Computed values

A scandium atom occupying a hafnium lattice site neighboring a tin atom occupying a hafnium lattice site in m-hafnium(IV) oxide (charge -1, atom: O with 1 Sn at 2.08 Å, 2 Hf at 2.16 to 2.21 Å and 1 Sc at 2.33 Å, 2.1 Å from the defect) was studied in PBEsol ΔSCF on r2SCAN geometries (remark: such values missed their lab check), where its O 1s binding energy shift with respect to the corresponding site in the pristine bulk equals -0.25 eV and its O 1s binding energy minus its site-averaged value in the defect-free lattice equals -0.02 eV.